Simulation summary

Within HSEsol, Mg6S4TeSe (P1) (remark: doubtful: it includes the strain energy of another functional's geometry) is found to have a ΔH_mix relative to Mg3S2Se (Cm) and Mg3S2Te (Cm) of 0.214 meV/atom.